First-principles data

When MgAl₂Se₂S₂ (C2, monoclinic) is calculated with SCAN, the directionally averaged hole effective mass (harmonic mean) is 1.329 m₀. When Y replacing Sc (next to 3 Se and 3 Te) in Sc₃Te₂Se₂ (P1̄, triclinic) (substituted fraction x = 1/12) is calculated with HSE06, the substitution energy E_sub is -0.38 eV. We ran PBEsol on Ru4CuAl5 (P4/m) and found that its bulk elastic modulus is 198 GPa. When a film with its surfaces parallel to the (110) planes of MgTiZn₂ (approximately 9 Å thick, with Al on the outermost Mg sites) is calculated with HISS, the DOS near EF (about ±0.2 eV) is 0.381 states/eV per atom. We ran LDA on the (112̄0) face of KZnP (P6₃/mmc, hexagonal) (d_slab = 4.0 Å) and found that its E_surf is 0.66 J/m2. We ran r2SCAN on Bi replacing Sn in Pd₅Sn₂ (C2/c, monoclinic) (substituted fraction x = 1/8) and found that its substitution energy E_sub is 0.90 eV. We ran PBEsol on the (110) face of Pt₈Pd (I4/mmm, tetragonal) (d_slab = 11.7 Å) and found that its E_surf is 2.25 J/m2. When MoW3Pt4 (Fmm2) is calculated with r2SCAN, the calculated bandgap energy is 0.00 eV. We ran LDA on the (101̄0) face of InSbSe₂ (R3̄m, rhombohedral) (d_slab = 12.0 Å) and found that its electron affinity is 4.49 eV. When In2Al3P5 (R3m) is calculated with r2SCAN, the volume per atom is 22.5 Å^3/atom. When the (10-10) surface of Y3Ni2CuAl3 (P-62m) (12.1 Å film) is calculated with r2SCAN, the work function is 2.99 eV. We ran HSE06 on K₂SrCr₂O₈ (R3̄m, rhombohedral) and found that its conduction-band effective mass is 2.68 m₀.